Simulation summary

We ran PBEsol on SnGeSi4 (space group Imm2) and found that its lowest Γ-point phonon frequency excluding acoustic modes (imaginary reported as negative) is 72.19 cm⁻¹. We ran PET-MAD-S 1.6 (machine-learned potential) on TaNb4N5 (space group I4/m) and found that its lowest Γ-point phonon frequency excluding acoustic modes (imaginary reported as negative) is 92.08 cm⁻¹. We ran MEAM (force field) on MnFe2Ni3 (space group Pmmm) and found that its lowest Γ-point phonon frequency excluding acoustic modes (imaginary reported as negative) is 50.26 cm⁻¹. We ran PET-OMAD-S (machine-learned potential) on Hf2TaC3 (space group C2/m) and found that its lowest Γ-point phonon frequency excluding acoustic modes (imaginary reported as negative) is 117.6 cm⁻¹.